DFT results

methylated amorphous SiO2 (a model of SiOCH), with 2.8 Si-CH3 and 1.4 OH per nm², reaction Ru(tmm)(CO)3 → Ru(tmm)(CO)2* + CO (Ru(tmm)(CO)3 = tricarbonyl(trimethylenemethane)ruthenium) at a full inhibitor layer of butanoic acid (bound by nPrCOOH + OH* → C4H7O2* + H2O; 0.7 per nm²), 1.45 nm² cell, gas at 10 Pa by transition-state theory on rev-vdW-DF2//r2SCAN+rVV10 (remark: not checked against measurements; an unconfirmed saddle; one patch of a glass that a learned potential made; the slab may have a lower form; with estimated vibrations) → common logarithm of the net per-site reaction rate in s⁻¹ at 150 °C, competition from other reactions ignored -16.3, common logarithm of the net per-site reaction rate in s⁻¹ at 250 °C, competition from other reactions ignored -13.3, common logarithm of the net per-site reaction rate in s⁻¹ at 350 °C, competition from other reactions ignored -11.3